HSE run on (001)-oriented Ag8Cr surface in I4/mmm, 8.1 Å film (remark: doubtful: it includes the strain energy of another functional's geometry) finished: γ_surf = 0.88 J/m^2
PBEsol+DMFT run on AlFeCo2 in Fm-3m, Ge at the Co position (Ge_Co), 1 in 16 finished: maximum long-time d-shell magnetic moment in the paramagnetic phase = 2.545 Bohr magnetons, max. instantaneous d moment = 2.758 Bohr magnetons
LDA run on Bi3Ga3Zr10 in P-62m finished: average DOS within approximately ±0.4 eV of the Fermi level = 0.682 states/eV per atom
SCAN+rVV10 run on Sn2HfS2Se4, neutral S vacancy defect (Vac_S) in a sheet, 27-atom cell, from the pure elements (remark: doubtful: it includes the strain energy of another functional's geometry) finished: E_form = 1.33 eV
rev-vdW-DF2 run on MoTaN in P4/nmm, As at the N position (As_N), 25% As finished: average DOS within approximately ±0.4 eV of the Fermi level = 0.428 states/eV per atom
r2SCAN+D3(BJ) run on W3TaSe8 in Imm2, neutral Ta-on-W antisite defect (Ta_W) (site 2 of 2), 24-atom cell, from the pure elements finished: E_form = -0.86 eV
r²SCAN run on La6In2Al in P-62m, (10-10) surface, 14.6 Å film finished: electron work function = 2.67 eV
GGA-PBEsol run on VRh2Ga in P4/mmm, Au substituting for Rh, 1 in 16 finished: average DOS within approximately ±0.4 eV of the Fermi level = 0.632 states/eV per atom
SG4 run on (100)-oriented ordered RbCl0.8I0.2 surface in I4/mmm, 9.6 Å film (remark: doubtful: it includes the strain energy of another functional's geometry) finished: γ_surf = 0.15 J/m^2
HSE run on (110)-oriented Pd4Cr surface in I4/m, 12.9 Å film (remark: not the ground state; doubtful: it includes the strain energy of another functional's geometry) finished: γ_surf = 1.48 J/m^2
rMS-RPBEl run on Rh5W in P-62m finished: average DOS within approximately ±0.4 eV of the Fermi level = 1.009 states/eV per atom
rev-vdW-DF2 run on Ta2AlTiC4 in P2/m, neutral Ti-on-Al antisite defect (Ti_Al), 32-atom cell, from the pure elements (remark: doubtful: it includes the strain energy of another functional's geometry) finished: E_form = -2.77 eV
rev-vdW-DF2 run on YZnSn in P63/mmc, La substituting for Y (next to 6 Zn), 1 in 12 finished: average DOS within approximately ±0.4 eV of the Fermi level = 0.214 states/eV per atom
r2SCAN+rVV10 run on D022 vanadium trialuminide, Mn at the Al position (Mn_Al) (site 2 of 2), 1 in 27 finished: average DOS within approximately ±0.4 eV of the Fermi level = 0.307 states/eV per atom, spin polarization around the Fermi energy = 14.78 %, M_tot per cell = 3.866 Bohr magnetons, highest spin magnetic moment among all atomic sites = 3.603 Bohr magnetons
r2SCAN+SOC run on Ag2GeSbS4 in Pmn21, As at the S position (As_S) (site 2 of 3), 1 in 16 (remark: doubtful: the cells may differ in a second way, such as a distortion that only some of them made, so their differences needn't come from the stated change) finished: average DOS within approximately ±0.4 eV of the Fermi level = 0.140 states/eV per atom
r2SCAN+D3(BJ)-ATM run on InLiI4O12, Sn at the I position (Sn_I) (site 2 of 2) in a sheet, 1 in 8 (remark: doubtful) finished: IP = 7.27 eV
PBEsol+D3 run on ZnSiO3 (zinc metasilicate) in Ibam (remark: doubtful: the cells may differ in a second way, such as a distortion that only some of them made, so their differences needn't come from the stated change) finished: mh* (harmonic average over directions) = 1.619 m0
r²SCAN run on Y3MgO in R-3m, Pb at the Mg position (Pb_Mg), 1 in 7 finished: average DOS within approximately ±0.4 eV of the Fermi level = 0.550 states/eV per atom
GGA-PBEsol run on K2NiF4-type calcium orthosilicate in I4/mmm, Sc at the Ca position (Sc_Ca), 1 in 18 finished: M_tot per cell = 1 Bohr magnetons, highest spin magnetic moment among all atomic sites = 0.425 Bohr magnetons
GGA-PBEsol run on W3Ta3B4 in C2, neutral B vacancy defect (Vac_B) (site 3 of 3), 30-atom cell finished: average DOS within approximately ±0.4 eV of the Fermi level = 0.314 states/eV per atom
rev-vdW-DF2 run on β-molybdenum digermanide in I4/mmm, Lu at the Mo position (Lu_Mo), 1 in 9 finished: average DOS within approximately ±0.4 eV of the Fermi level = 0.299 states/eV per atom
r²SCAN run on AlGaS3, freestanding sheet finished: electron affinity χ = 3.67 eV
r²SCAN run on Al4CO4 (aluminium tetraoxycarbide) in Cmc21, Te at the Al position (Te_Al) (site 3 of 3), 1 in 24 finished: M_tot per cell = 1 Bohr magnetons, highest spin magnetic moment among all atomic sites = 0.175 Bohr magnetons
PET-OMat-S (machine-learned potential) run on Ti8CN4 in R-3m, neutral Ti vacancy (3-fold site), 26-atom cell, from the pure elements finished: E_form = 2.68 eV
GGA-PBEsol run on SnSrS2F in P4/nmm finished: frequency of the lowest Γ-point optical mode (negative values denote imaginary frequencies) = 39.32 1/cm
AM05 run on Sn8Cu7Au in P2/m finished: average DOS within approximately ±0.4 eV of the Fermi level = 0.336 states/eV per atom
GGA-PBEsol run on (110)-oriented Al4NiPtIr2 surface in P4mm, 8.3 Å film finished: computed bandgap energy = 0.00 eV
r²SCAN run on Ni8CoMn2Fe in P-31m finished: heat of formation = -0.05 eV/atom
PBEsol+D3 run on AgGaTe2 (silver gallium ditelluride) in R3m (remark: doubtful: it includes the strain energy of another functional's geometry) finished: heat of formation = -0.11 eV/atom [observed: AgGaTe2 (I-42d): formation enthalpy = -140.2 kJ/mol, or -0.3633 eV/atom]
vdW-DF-cx run on (110)-oriented Zn2AuNi3 surface in P4/mmm, 7.9 Å film (remark: doubtful: it includes the strain energy of another functional's geometry) finished: γ_surf = 2.11 J/m^2
PET-MAD-S 1.6 (machine-learned potential) run on ordered Ta1.5Nb0.5V3Si3 in Amm2 finished: heat of formation = -0.64 eV/atom
HSE run on CdZn2O3 in I-4m2, (100) surface, 5.0 Å film finished: computed minimum direct energy gap = 2.202 eV